Computed values

formula; case; theory; remark; calculated thin-slab band gap including surface states after the reaction step and removal of any gaseous product [eV]; E_HOMO − E_vac of the slab (after the step, any gaseous product desorbed) [eV]; lowest unoccupied energy level of the slab relative to vacuum after the reaction step and removal of any gaseous product [eV]
amorphous Si3N4 with 4.3 NH2 and 4.3 NH per nm²; etch step (*N)3Si(NH2) + HF(g) + NH3(g) → (*N)3SiF + NH3(g) + NH3(g) (HF replacing NH2, with NH3 as the proton's relay), at the Si that starts bonded to N at 1.73, N at 1.73, N at 1.79 and N at 1.79 Å, whose 1.73 Å bond breaks, 1.16 nm² cell; HSE06-D3(BJ)//r2SCAN+rVV10; "its edge-sharing tetrahedra may be unusually reactive; one patch of a glass that a learned potential made; one site of one small amorphous model; the surface is metastable, as it has a lower form"; 4.56; -5.56; -1.00